Computed values

Compound; Symmetry; Theory; Calculated band gap [eV]
orthorhombic RbCsAsBr₅; #44; M06-SX; 3.67